Computed values

Li4Mg2GeSi3Te4Se8 [P1]; r2SCANh; calculated smallest direct band-gap energy E$_g$,dir 2.60 eV; bandgap calculated with spin–orbit coupling (SOC) 2.30 eV; density ρ 3.91 g cm⁻³; formation energy with respect to competing phases 32 meV per atom
Cu2BeSiTe4 [I-4]; hybrid DFT (HSE06); calculated smallest direct band-gap energy E$_g$,dir 1.71 eV; bandgap calculated with spin–orbit coupling (SOC) 1.16 eV
CoSbS$_3$ [Pnma, #62]; hybrid DFT (HSE06); calculated smallest direct band-gap energy E$_g$,dir 1.67 eV
dicalcium diarsenate [Pnma, #62]; hybrid DFT (HSE06); calculated smallest direct band-gap energy E$_g$,dir 5.66 eV; bandgap calculated with spin–orbit coupling (SOC) 5.66 eV
La$_7$O$_{16}$ [Cm, #8]; DFT (r2SCAN); calculated smallest direct band-gap energy E$_g$,dir 0.35 eV
UGdLaO$_6$ [P$\bar{3}$m1, #164]; hybrid DFT (HSE06); calculated smallest direct band-gap energy E$_g$,dir 3.22 eV
RuOF$_2$ [Cmmm, #65]; hybrid DFT (HSE06); calculated smallest direct band-gap energy E$_g$,dir 2.35 eV
Ca2ZnGe2O7 [P-421m]; hybrid DFT (HSE06); calculated smallest direct band-gap energy E$_g$,dir 4.92 eV; bandgap calculated with spin–orbit coupling (SOC) 4.91 eV